Calculations on the gas-phase reaction MoO2Br2 + cyclo[OSiH2OSiH2] → MoO2(OSiH2OSiH2Br)Br (second reactant: a molecular model of a siloxane ring of two Si; surface modeled: silica) with CCSD(T)//ωB97X-D3(BJ) (remark: not checked against measurements; its basis overbinds saddles with such heavy atoms, so the barrier is probably too low) yield an activation enthalpy at 298 K (from separated reactants, singlet path) of -7.5 kJ/mol. Calculations on the gas-phase reaction SiCl3(NMe2) → SiCl3 + NMe2 with CCSD(T)//PBE0-D3(BJ) (remark: not checked against measurements) yield a bond dissociation enthalpy at 298 K of 412.4 kJ/mol. Calculations on C at the Ir(111)/TiN(111) coincidence interface with N-terminated TiN (one solute atom per 1.02 nm², with TiN strained 0.8% and 0.8% to fit a 16:13 surface-cell match at 13.9° rotation) with PBEsol (remark: not checked against measurements; an idealized interface, with no sites tried inside the TiN) yield a segregation energy from an interstitial site in bulk Ir (negative if bound) (most stable site) of -1.40 eV. Calculations on the reaction MoCl5 → MoCl4* + Cl* on amorphous SiO2 with 4.1 OH per nm² (1.45 nm² cell) with rev-vdW-DF2//r2SCAN+rVV10 (remark: r2SCAN+rVV10 missed its lab check on barriers; one patch of a glass that a learned potential made; the slab has a lower form) yield an activation barrier (from the adsorbed state) of 2.92 eV and a transition-state energy (relative to the separated reactants) of 2.02 eV. With r2SCAN+rVV10, we obtain for the reaction In (adatom) + Ga (top layer) → In (top layer) + Ga (adatom) (an adatom's exchange into the top layer) on clean (11-20)-oriented GaN surface (slab model with a 1.14 nm² lateral cell) (remark: its electronic state is in doubt) a zero-point correction to the activation barrier of -0.04 eV. With ωB97M-V//ωB97X-D3(BJ), we obtain for the gas-phase dissociation PO(OMe)⁻ → P(OMe)⁻ + O (remark: not checked against measurements) a dissociation energy at 0 K of 6.74 eV. Calculations on the reaction TiI* + H* → Ti* + HI* on Al-terminated γ-TiAl(110) with r2SCAN+rVV10//rev-vdW-DF2 (remark: this method puts whole depositions too far uphill; the energy of spin polarization is rev-vdW-DF2's; the slab's lower magnetic state isn't used) yield a reaction energy (each species adsorbed separately) of 2.81 eV. Calculations on the reaction Hf-O + H2 → Hf-H + H-O of one molecule with one Hf-O bond in amorphous HfO2 (at one 2 Å bond picked as typical, with the attacked Hf bonded to 5 O, and the leaving O to 4 Hf at angles of 102°, 108° and 123° to the bond, in the product) with r2SCAN+rVV10 (remark: a learned potential made the glass; other bonds change too; the attacked bond doesn't fully break) yield a Bader charge of the attacked Hf of 2.54 e, a Bader charge of the leaving O of -1.33 e, a Bader charge of the molecule's attacking H of -0.55 e and a Bader charge of the transferred H of 0.62 e. Calculations on rutile-type TiO2 with 2 substitutional Pb on the Ti sublattice and 2 vacancies on the O sublattice per 8-formula-unit cell (most stable ordering identified (Cm), optimized at zero stress, undistorted rutile axes labeled so that a ≤ b) with LDA (remark: not checked against measurements; the rutile cell is probably only metastable; the rutile cell is partly reconstructed; undoped rutile TiO2 comes out much too soft; includes local shifts around the defects) yield a mean polar displacement of Ti along a of 0.010 Å, a mean polar displacement of Ti along b of 0.010 Å and a mean polar displacement of Ti along c of 0.103 Å. Calculations on the gas-phase dissociative ionization e⁻ + ZnEtPh → ZnEt⁺ + Ph + 2 e⁻ with ωB97M-V//ωB97X-D3(BJ) (remark: not checked against measurements) yield a thermochemical threshold energy at 0 K of 10.48 eV. With LDA, we obtain for Li-Zr co-doped wurtzite GaN with 2.08% Li and 4.17% Zr on the cation sites (single-domain, fully relaxed Ga45Zr2LiN48 supercell, one special quasi-random structure) (remark: the same calculation in r2SCAN+rVV10 missed its lab check) a piezoelectric constant d33 of 3.8 pm/V, a piezoelectric constant d31 of -1.9 pm/V, a piezoelectric constant d15 of -3.6 pm/V and a piezoelectric constant d33,f of a clamped film (along c) of 2.74 pm/V. With ωB97M-V//ωB97X-D3(BJ), we obtain for the gas-phase ion-pair formation e⁻ + Htfac → CH3C(O)CHC(CF2)OH⁺ + F⁻ + e⁻ (parent molecule: trifluoroacetylacetone (enol)) (remark: not checked against measurements) a thermochemical threshold energy at 0 K of 9.56 eV. With RPBE ΔSCF on r2SCAN+rVV10 geometries, we obtain for an Al atom (bonded to 3 Cl, and to Ni of the surface) of intact adsorbed AlCl3 on pristine NiAl(110) (coverage = 1.08/nm2) (remark: its lab check passed, but had no case like this) a core-level Al 2p3/2 binding-energy shift (relative to the substrate's own line) of 1.41 eV. With HSE06 on r2SCAN geometries, we obtain for an O atom (bonded to 3 In and 1 Zn; 2.37 Å from the defect) at an O vacancy holding one H (charge +1; as H on metal; the missing O was bonded to 3 In and 1 Ga; nearest metals Ga at 1.9 Å, In at 2.3 Å, In at 2.4 Å, In at 2.5 Å and In at 3.0 Å) in InGaZnO4 in a low-density amorphous state at 5.53 g/cm³ (remark: such values missed their lab check; a learned potential made the glass) a quadrupole coupling C_Q of ¹⁷O of -1.73 MHz. Calculations on the etch step NF3(g) → F (on 1 Al) + NF2 (on 2 Al) (NF3 breaking its N-F bond) on bare Al(111) (1.10 nm² cell) with RPBE//r2SCAN+rVV10 (remark: not checked against measurements) yield an adsorption energy before reaction (negative if bound) of 0.05 eV and a reaction energy (from the separated reactants to the product) of -3.23 eV. Calculations on an O atom (bonded to 1 In and 2 Ga; 3.16 Å from the defect) at an O vacancy holding one H (charge +1; as H on metal; the missing O was bonded to 3 Ga; nearest metals Ga at 1.8 Å, Ga at 2.0 Å, Ga at 2.2 Å, Ga at 3.1 Å and Zn at 3.1 Å) in amorphous In-Ga-Zn oxide (In:Ga:Zn = 1:4:1) with r2SCAN (remark: such values missed their lab check; a learned potential made the glass) yield a quadrupole coupling C_Q of ¹⁷O of 5.84 MHz and a field-gradient asymmetry η of 0.47. Calculations on one impact of a neutral 50 eV Ar atom on clean (110)-oriented tungsten surface (normal incidence, aimed 0.1 Å from the topmost W atom, impact parameters 0.10 Å to top-layer W and 1.48 Å to W lying 2.1 Å below the top, slab temperature 0 K) with r2SCAN molecular dynamics (remark: one trajectory, not a mean) yield a greatest depth of the Ar (below the host's highest atom, negative above it) of -1.26 Å, a closest approach of the projectile to any W atom of 1.33 Å and a greatest recoil energy of any of the slab's W atoms of 24.71 eV. Calculations on gaseous Ta(NEtMe) (name: (ethylmethylamido)tantalum) with CCSD(T)//ωB97X-D3(BJ) (remark: not checked against measurements; a ground state's spin is unsure) yield an adiabatic ionization energy (the cation is rearranged) of 6.54 eV. Calculations on gaseous WF5(SMe)⁻ (doublet, anion of: pentafluoro(methanethiolato)tungsten) with ωB97X-D3(BJ) yield a largest F-W-S angle of 179 degrees. With r2SCAN-D4//ωB97X-D3(BJ), we obtain for the protonolysis reaction Rh(CH2CHCH2)3(g) + HCOOH(g) → Rh(CH2CHCH2)2(HCOO)(g) + CH3CHCH2(g) (remark: the same calculation in ωB97M-V missed its lab check on transition metals' reaction enthalpies) a reaction enthalpy at 298 K of -46.5 kJ/mol. With rev-vdW-DF2, we obtain for atomic N on the Si-terminated WSi2(112) surface (tetragonal phase) a net Bader charge on the adsorbate of -1.98 e, a work function change on adsorption (one adsorbate per 1.24 nm²) of 0.02 eV and a highest harmonic wavenumber of the adsorbate of 736 cm-1. With ωB97M-V/SMD//B3LYP-D4 with no outer waters, we obtain for the aqueous conversion of [Hg(OH)(H2O)2]⁺ (distorted T-shaped, singlet) to [Hg(OH)(H2O)]⁺ (linear, singlet) (balanced with H2O(l)) (remark: not checked against measurements) a standard Gibbs energy change at 25 °C of 2.3 kJ/mol. Calculations on Al(CH3)2Br(ads) → Al(CH3)2(ads) + Br(ads) on Al-terminated Al3Ta(110) with optB88-vdW//rev-vdW-DF2 (remark: this method puts whole depositions too far uphill) yield a reaction energy (each species adsorbed separately) of 0.33 eV. With DLPNO-CCSD(T)/CBS//B3LYP-D4 plus ωB97M-V/SMD solvation, we obtain for the forward reaction of the aqueous equilibrium HF + [Si(OH)3(BH3)]⁻ ⇌ SiF(OH)3 + [BH4]⁻ (1 M undissociated species in pure water, implicit solvent only) (remark: ωB97M-V favors borates' fluorination far too much, to judge by measurements; the continuum hydrates HF too weakly) a Gibbs energy of reaction at 25 °C of -143.8 kJ/mol. With LAK on r2SCAN geometries, we obtain for a Zn atom (bonded to 4 O; 3.35 Å from the defect) at an O vacancy holding one H (charge +1; as H on metal; the missing O was bonded to 1 In, 1 Ga and 1 Zn; nearest metals Zn at 1.8 Å, Ga at 2.0 Å, In at 2.7 Å, Zn at 3.3 Å and Zn at 3.4 Å) in a-InGaZnO (In:Ga:Zn = 5:1:6) (remark: such values missed their lab check; a learned potential made the glass) a quadrupole coupling C_Q of ⁶⁷Zn of 23.3 MHz. Calculations on the gas-phase reaction Hf(CH3O)3Cp + SiH3NHSiH3 → Hf(N(SiH3)2)(CH3O)2Cp + CH3OH (second reactant: a molecular model of an imide bridge; surface modeled: silicon nitride) with transition-state theory with Eckart tunneling on PW6B95-D3(BJ)//ωB97X-D3(BJ) (remark: not checked against measurements) yield a log10 of the rate constant in cm³ molecule⁻¹ s⁻¹ (100 °C, high-pressure limit) of -21.4, a log10 of the rate constant in cm³ molecule⁻¹ s⁻¹ (200 °C, high-pressure limit) of -20.4, a log10 of the rate constant in cm³ molecule⁻¹ s⁻¹ (300 °C, high-pressure limit) of -19.8 and a log10 of the rate constant in cm³ molecule⁻¹ s⁻¹ (400 °C, high-pressure limit) of -19.2. Calculations on the Sr–Pb pair (neutral atoms, isolated) (for the lowest-energy unrestricted determinant found) with scalar-relativistic r2SCAN yield an expectation value of S² (1.4 Å apart) of 0.00, an expectation value of S² (1.5 Å apart) of 0.00, an expectation value of S² (1.6 Å apart) of 0.00, an expectation value of S² (1.8 Å apart) of 0.00, an expectation value of S² (2 Å apart) of 0.00 and an expectation value of S² (2.2 Å apart) of 2.01. Calculations on LiNbO3 (lithium metaniobate) (R3c) (structure type LiNbO3, tensile axis ∥ [2-1-13], other σij = 0) with RPBE yield a true tensile stress (at 6.2% tensile strain) of 4.01 GPa and a true tensile stress (at 7.5% tensile strain) of 3.47 GPa. With HISS, we obtain for oxygen vacancy in amorphous In–Ga–O (In:Ga = 3:1) (structure 1, 180 atoms per cell, EF = EC, μ = ½E(O2)) (remark: a learned potential made the glass; not checked against measurements) a formation energy at the most stable site (charge +2) of 2.56 eV. With a collision-limit estimate on PBE0-D3(BJ), we obtain for the gas-phase reaction [Y(SMe)3]2 → 2 Y(SMe)3 (remark: not checked against measurements) a log10 of an upper bound on the high-pressure rate constant in s⁻¹ (200 °C) of -13.8, a log10 of an upper bound on the high-pressure rate constant in s⁻¹ (300 °C) of -8.0 and a log10 of an upper bound on the high-pressure rate constant in s⁻¹ (400 °C) of -3.9. Calculations on Mo_3/RuAl(110) (clean surface) (putative global minimum, unreacted with the surface) with PBEsol (remark: the same calculation in r2SCAN+rVV10 missed its lab check) yield a binding energy per atom against isolated adatoms (positive if bound) of 0.19 eV, an energy to detach one atom as an isolated adatom of 0.62 eV, an energy per atom relative to the bulk metal of 1.24 eV and a binding energy per atom against free atoms (positive if bound) of 5.88 eV. Calculations on one HF molecule in hydrogenated amorphous silicon nitride (SiN:H) with 20% H (modelled as Si44N62H26) (at one cell's bottleneck, in a ring of 7 Si and 7 N atoms, centred 0.88 Å from the nearest atom of the undisturbed glass, closest contact H to H 1.09 Å) with r2SCAN+rVV10 (remark: the glass is a bond-switching model; for the intact gas, which may also react with the glass) yield a length of the hop over the barrier of 3.8 Å, a largest net move of an atom of the glass in the hop over the barrier of 0.6 Å, a barrier of that single hop from its shallower side (at coarser settings) of 0.56 eV and a barrier of that single hop from its deeper side (at coarser settings) of 2.62 eV.